Computed values

Within DFT-LDA, LiNbO3-type ZnTiO3 is found to have a theoretical band gap Eg of 2.8 eV. Experiment gives ZnTiO3 (R-3) a band gap of 3.1 eV. Within vdW-DF-cx, Sb incorporated on the Te sublattice (site 1 of 4) in HfTiSe2Te2 (P3m1, No. 156) (site fraction 1/12) is found to have a density of states within about 0.4 eV of the Fermi energy of 0.414 states/eV per atom.